## clean β-Ga2O3(010) surface, B atom (in B2H5; bonded to 4 H and B) of reacted B2H6 (split into B2H5 (on O) and H (on Ga)), at a coverage of 0.73/nm²
HSE06 ΔSCF on r2SCAN+rVV10 geometries results
remark: its lab check passed, but had no case like this; the surface is metastable, as it has a lower form; other products may be lower
binding energy Eb of the boron 1s level with respect to the vacuum level of the surface without adsorbates (calibrated to one measured line): 195.33 eV